Within r²SCAN+rVV10, Fm-3m TaC(100) on I-4 Cu2ZnGeTe4(001) is found to have a shortest distance across the interface of 2.03 angstrom and an interfacial dipole of -1.37 eV.